Calculated properties

A knocked-on silicon atom in silicon dioxide (SiO₂) (alpha-quartz lattice, 180-atom simulation box at 0 K, single 29.7 eV recoil event along [-0.76 1 -0.24 0.7] from a site 4-fold coordinated by O, 9° off head-on with a bonded neighbor, O atom 1.6 Å along and 0.2 Å off the launch line) was studied in RPBE on r2SCAN geometries (remark: not checked against measurements), where its stored energy E_stored of the displacement damage after structural relaxation equals 8.96 eV.

one adsorbed H atom on an Ti(0001) substrate was studied in RPBE (remark: not checked against measurements), where its adatom adsorption energy E_ads (gas-phase atom as zero, negative if bound) equals -3.267 eV.

A Zn atom (neighbours O at 1.92, 1.94 and 2.22 Å; H at 1.62 Å; nearest metal Ga at 3.29 Å; 1.62 Å from the defect) at interstitial H (charge -1; as H on metal; nearest metals Zn at 1.6 Å, Ga at 1.8 Å, In at 3.0 Å, In at 3.2 Å and Zn at 3.3 Å) in amorphous In-Ga-Zn oxide (In:Ga:Zn = 2:1:1) was studied in HSE06 ΔSCF on r2SCAN geometries (remark: not checked against measurements; a learned potential made the glass; usually not the lowest form at this charge; without the cell's charged background, about 0.2 eV higher per unit of positive charge), where its EB(Zn 2p) − ⟨EB(Zn 2p, defect-free film)⟩ equals -0.08 eV.

the octahedral-to-trigonal-bipyramidal coordination change from singlet [Zn(OH)(H₂O)₅]⁺ to singlet [Zn(OH)(H₂O)₄]⁺ in water (balanced with H2O(l)) was studied in PBE0-D3(BJ)/SMD//B3LYP-D4 with no outer waters (remark: not checked against measurements), where its standard Gibbs energy difference (products − reactants) at 25 °C equals -6.0 kJ mol⁻¹.

Within B2GP-PLYP-D3(BJ)//ωB97X-D3(BJ), gaseous SF5 (name: sulfur pentafluoride) (remark: not checked against measurements) is found to have an IP_vert of 11.63 eV, a VEA of 2.38 eV and an anion vertical electron detachment energy (VEDE) of 5.30 eV.

SiICH₂CHCH₂ dissociation into CH₂CHCH₂ and SiI on the Ni-terminated (100) surface of δ-Ni₂Si (lattice axes b < a < c) was studied in harmonic transition-state theory on rev-vdW-DF2 (remark: this method missed its lab check on barriers; the saddle has no imaginary mode on a rigid slab; an earlier saddle may be higher), where its log10 of the rate constant of the forward reaction in s⁻¹ at 200 °C equals 5.9, its log10 of the rate constant of the forward reaction in s⁻¹ at 300 °C equals 7.2 and its log10 of the rate constant of the forward reaction in s⁻¹ at 400 °C equals 8.1.

hydrogen interstitial (H_i) in low-density amorphous InGaZnO₄, density 5.53 g/cc (model 1 (168 atoms/cell), Fermi level at EC, reservoir ½H₂) was studied in DD-PBE0 (remark: a learned potential made the glass; not checked against measurements), where its defect formation energy at the lowest-energy site, q = +1 equals -0.40 eV and its formation energy of the charge -1 defect at its most stable site, with only hydrides counted in the -1 state equals 0.26 eV.

the Si adatom on Si/Ti-terminated C54 TiSi2(100) (ideal cut, with a the shortest axis and c the longest) was studied in RPBE + transition-state theory with r2SCAN vibrations (remark: the same calculation in r2SCAN missed its lab check on pure metals' adatoms; a lower path may exist; this ideal face wouldn't be stable in equilibrium; the path runs obliquely to this direction), where its lg D_defect (D in cm²/s, 300 °C, ⊥ [0-11]) equals -11.8.

C solute at the (10-11)[1-210] symmetrical tilt grain boundary in hcp Ru (one impurity atom per 0.66 nm²) was studied in DFT (PBEsol) (remark: only its sign in r2SCAN was checked against measurements), where its Rice-Wang change in cleavage work per impurity atom (negative when embrittling), impurity at its minimum-energy site on either cleaved surface equals -1.81 eV.

The reaction SiH4(g) → SiH3* + H* (dissociative adsorption; SiH3 goes to the As atom and H to the Ga atom) at a threefold atom at the trench's edge and the dimer atom that it bears (bare Ga and bare As) on clean GaAs(001)-β2(2×4) (2.55 nm² slab cell) was studied in HSE06-D3(BJ)//r2SCAN+rVV10 (remark: r2SCAN+rVV10 missed its lab check on barriers), where its ΔE‡ (from the adsorbed state) equals 1.06 eV, its ETS − E(separated reactants) equals 0.60 eV, its Ea,rev equals 1.45 eV and its overall activation energy, largest rise from any state to a later one equals 1.06 eV.

Within r2SCAN on HSE06 geometries, the V_N–Hᵢ center in h-boron nitride (at the measured lattice, charge -1, spin 1/2, about Cs symmetry, nucleus: B with 3 N at 1.44 to 1.47 Å, 2.67 Å from the atom with the most spin, mean of 2 alike) (remark: in a test radical the isotropic part was over 25% off the all-electron value) is found to have an isotropic ¹¹B hyperfine coupling constant of 2.41 MHz and a dipolar hyperfine coupling T of ¹¹B (A∥ = a_iso + 2T) of 0.83 MHz.

Within ωB97M-V//ωB97X-D3(BJ), the gas-phase reaction e + GeF₂Cl₂ → GeF₂Cl + Cl⁺ + 2e (remark: not checked against measurements) is found to have a 0 K thermochemical threshold energy of 16.89 eV.

Within transition-state theory on HSE06-D3(BJ)//r2SCAN+rVV10, the reaction SnH3* → SnH* + H2(g) (elimination from an adsorbed fragment; the group's H leaves with one of its own H atoms) at two bonded surface atoms (Si-SnH3 and Si-H) on otherwise H-saturated Si(110) (1.25 nm² slab cell) (remark: not checked against measurements; a higher saddle may lie on the way; the surface rearranged as it relaxed) is found to have a log10[k(400 °C)/s⁻¹] of 3.2, a log10[k(600 °C)/s⁻¹] of 5.6, a log10[k(800 °C)/s⁻¹] of 7.0 and a log10[k(1000 °C)/s⁻¹] of 8.1.

Cu substituting for Ru at the coincidence interface of RuAl(110) with Ti-terminated TiN(111) (substituting on the most open Ru site, one solute atom per 1.64 nm², matched at 13:21 surface cells, rotated by 11.3°, TiN strained by 1.7% and -1.2%) was studied in DFT (r2SCAN) (remark: not checked against measurements; an idealized interface, with no sites tried inside the TiN), where its bulk-to-segregation-site energy difference for the solute, substitutional in bulk RuAl as reference (negative = exothermic segregation) equals 0.53 eV.

Hf(NO3)4 adsorbed on amorphous Si₃N₄ film surface with NH₂ and NH site densities of 4.3 and 4.3 nm⁻², respectively (lateral cell area: 1.16 nm²) was studied in r2SCAN+rVV10 (remark: one patch of a glass that a learned potential made; the slab has a lower form), where its dipole moment change per cell upon adsorption (positive end outward = positive) equals -1.09 e Å, its vibrational zero-point term in the adsorption energy equals 0.07 eV and its molar entropy of adsorption (harmonic) at 250 °C and 1 bar equals -226 J/(mol K).

Y₃GaC in Pm-3m, No. 221 (crystal structure from r2SCAN) was studied in LAK + Boltzmann transport with a constant mean free path (remark: the same calculation in r2SCAN missed its lab check; its Fermi surface is small, so slight doping could change this greatly), where its Hall carrier density at 295 K from the absolute value of the average Hall coefficient equals 0.0375 ×10²² cm⁻³ and its μ_Hall/ℓ (T = 295 K, MFP ℓ in nm) equals 6.95 cm²/Vs.